Calculated properties

We ran r²SCAN on a neutral V_O center (3-fold site) in AmRbCO5 [No. 194] (48-atom cell, from the pure elements) (remark: doubtful: it includes the strain energy of another functional's geometry) and found that its formation enthalpy is 4.5 eV.
When a neutral S_i center in La6As2SeS3 [No. 12] (36-atom cell, from the pure elements) is calculated with HSE (remark: doubtful: it includes the strain energy of another functional's geometry), the formation enthalpy is -0.4 eV.
We ran LAK on a neutral Ti vacancy (site 1 of 2) in ZrTi4NbN6 [P2/m] (24-atom cell, from the pure elements) (remark: doubtful: it includes the strain energy of another functional's geometry) and found that its formation enthalpy is 1.7 eV.
When a neutral V_Te center (site 2 of 5) in Zn3HgCdTe5 [No. 8] (30-atom cell, from the pure elements) is calculated with PET-MAD-S 1.6 (machine-learned potential) (remark: doubtful: the cell, or its vacuum, may be too small for this result), the formation enthalpy is 2.1 eV.
When a neutral Zn_Pd center in ZnPdRhFe [No. 216] (32-atom cell, from the pure elements) is calculated with GGA-PBEsol, the formation enthalpy is 0.6 eV.
When a neutral Mg interstitial in MgAg3Ga3 [R-3] (28-atom cell, from the pure elements) is calculated with r²SCAN, the formation enthalpy is -0.7 eV.
When a neutral Cu_W center (12-fold site) in Al4CuRuW2 [No. 25] (32-atom cell, from the pure elements) is calculated with HSE (remark: doubtful: it includes the strain energy of another functional's geometry), the formation enthalpy is -0.1 eV.
When a neutral Mo_Zr center (site 1 of 3) in MoTiZr3C5 [No. 8] (30-atom cell, from the pure elements) is calculated with PET-OMAD-S (machine-learned potential), the formation enthalpy is 1.9 eV.
When a neutral V_Al center (next to 9 Al, 1 Ni and 1 Ru) in Al12NiRu [No. 38] (28-atom cell, from the pure elements) is calculated with r2SCAN-L (remark: doubtful: it includes the strain energy of another functional's geometry), the formation enthalpy is -0.3 eV.
When a neutral Mg_i center in AuIr2La3Mg3 [No. 157] (27-atom cell, from the pure elements) is calculated with vdW-DF-cx (remark: doubtful: it includes the strain energy of another functional's geometry), the formation enthalpy is 3.0 eV.
When a neutral H_i center in Ta3MgB8 [No. 191] (48-atom cell, from the pure elements) is calculated with GGA-PBEsol, the formation enthalpy is 0.8 eV.
When a neutral C_i center in Al6Cu6Ti [No. 12] (26-atom cell, from the pure elements) is calculated with PET-OMat-S (machine-learned potential), the formation enthalpy is 1.6 eV.